Q: What does HSE give for TiAu2 in I4/mmm, #139 (-1.2% isotropic strain within the (100) plane)?
A: The magnetic moment is 0.26 μB/atom.